| Formula | Theory | Remark | Shortest interatomic distance to Se at the top of the lowest hopping barrier [Å] | Adatom z coordinate at the saddle point of the easiest hop, with the clean surface's topmost atom at z = 0 [Å] | Bader charge at the transition state of the lowest-barrier hop [e] | Adatom spin moment magnitude (Hirshfeld) at the lowest-barrier hopping saddle point [μ_B] |
|---|---|---|---|---|---|---|
| Ru on 1L 1T-PtSe2 (one adsorbed atom) | r²SCAN+rVV10 | may depend on the cell and k-mesh | 2.41 | 1.34 | 0.41 | 2.16 |